Simulation summary

## Hf2Si on Si(001), with segregated Ge
r²SCAN with HSE06 band edges results
remark: this method failed its lab check
φ_Bn: 0.32 eV
φ_Bp: 0.80 eV

## hexagonal PtSb (10-11) on top of cubic SiC2N4 (100)
r²SCAN+rVV10 with HSE06 band edges results
remark: this method failed a lab check: a barrier's change between two metals on one substrate
φ_Bn: 3.30 eV
φ_Bp: 2.26 eV

## Fm-3m ZrC(100) on I-42d MgGeP2(110)
r²SCAN+rVV10 with HSE06 band edges results
remark: this method failed a lab check: a barrier's change between two metals on one substrate
φ_Bn: 0.50 eV
φ_Bp: 1.59 eV

## monolayer h-BN on Td-WTe2
r²SCAN+rVV10 with HSE06 band edges results
φ_Bn: 3.435 eV
φ_Bp: 2.185 eV

## GaN with an a-Si0.7Sr0.3O1.24N0.31 overlayer
r²SCAN with hybrid band edges results
remark: a learned potential made the glass; this method failed a lab check: barrier for electrons
CBO (barrier for electrons): 2.747 eV

## hexagonal NbB2 (10-11) on top of tetragonal ThOS (001)
r²SCAN+rVV10 with HSE06 band edges results
remark: this method failed a lab check: a barrier's change between two metals on one substrate
φ_Bn: -0.30 eV
φ_Bp: 2.14 eV

## Cmcm ScGe2(010) on Pnma Sb2S3(100)
r²SCAN+rVV10 with HSE06 band edges results
remark: this method failed a lab check: a barrier's change between two metals on one substrate
φ_Bn: 0.17 eV
φ_Bp: 1.61 eV

## Im-3m Fe(110) on 4H SiC(10-10)
r²SCAN+rVV10 with HSE06 band edges results
remark: this method failed a lab check: a barrier's change between two metals on one substrate
φ_Bn: 1.63 eV
φ_Bp: 1.51 eV